Simulation summary

[r²SCAN with HSE06 band edges] Be1 Cd1 Se2 (No. 33), Be_i center (remark: further charges may be stable): luminescence band width at room temperature for capture of a hole by the defect with charge +1 = 0.47 eV
[r²SCAN+rVV10] As2 Ge3 Se6(01-18) slab (No. 166), outermost layer a half layer of Ge, subsurface Se, Ge, Se and As, from the bulk band edges: electron affinity = 4.27 eV
[r²SCAN+rVV10 with HSE06 band edges] Ba5Se4S (Immm), S vacancy (remark: further charges may be stable): luminescence band width at room temperature for capture of a hole by the defect with charge +1 = 0.43 eV
[r²SCAN with HSE06 band edges] Ba2BN2F (Pnma), N vacancy, site 4c at 0.31 0.25 0.74, in the growth that favours it most: formation energy E_f of the defect with charge +1 for a Fermi level at the top of the valence band = -1.75 eV
[r²SCAN with HSE06 band edges] Cd1 Se4 Zn3 (No. 215), Zn_Cd center, under the most favorable growth conditions for the defect: formation energy E_f of the defect with charge +2 for a Fermi level at the top of the valence band = 0.90 eV, formation energy E_f of the defect with charge 0 for a Fermi level at the top of the valence band = -0.10 eV
[DFT-r2SCAN] Ba1 Rh2 Si2 (No. 14), Rh_Si + Si_Rh antisite pair, charge: 0: total energy change on exchanging the positions of two nearby atoms = 3.42 eV
[DFT-HSE06] Bi1 Sb1 Te3 (No. 10), Te_i center: ε(+4/0) − E_v = 0.12 eV, E_c − ε(+4/0) = 0.53 eV
[DFT-HSE06] C3 N6 Y2(11-20) slab (No. 167), outermost layer CN2 (out of CN4), subsurface 2 N (out of CN4) and 2 C, from the bulk band edges: electron affinity = 2.62 eV
[HSE06 on a learned potential's paths] O4 Ru1 Zn1 (No. 13), interstitial Zn diffusion, ion charge: 2, path: the easiest: barrier height for migration = 0.44 eV
[DFT-r2SCAN] Pt2B (Pnnm), (010) surface, ending in Pt over B: electron work function = 5.02 eV
[r²SCAN+rVV10] Ba2 P1 Sb1 Zn1(100) slab (No. 11), outermost layer P, subsurface Ba: specific surface energy = 0.43 J/m^2
[DFT-r2SCAN] Cd0.643Mg0.357SiAs2 (I-42d), random alloy: volume per atom = 23.7 Å^3/atom
[DFT-r2SCAN] Fe4 Sc1 Ti1(100) slab (No. 216), outermost layer Sc, subsurface 2 Fe and, on the other side, outermost layer 2 Fe, subsurface Ti: γ_avg = 2.42 J/m^2, directionally averaged mean tensile surface stress f = 1.7 N/m
[DD-RSH-CAM] Mg1 P2 Si1 (No. 33), V_P center, Wyck. 4a, frac. coords. 0.1 0.15 0.4 (remark: further charges may be stable): ε(0/-1) − E_v = 1.64 eV, E_c − ε(0/-1) = 1.08 eV
[DFT-HSE06] Ba2 F4 O3 W1 (No. 9), Cl_O center, Wyck. 4a, frac. coords. 0.06 0.41 0.18: ε(+1/0) − E_v = 3.60 eV, E_c − ε(+1/0) = 1.70 eV, ε(0/-1) − E_v = 5.06 eV, E_c − ε(0/-1) = 0.23 eV
[r²SCAN+rVV10] Bi1 In1 S3(001) slab (No. 11), outermost layer S, subsurface Bi, from the bulk band edges: valence band maximum below the vacuum level = 6.23 eV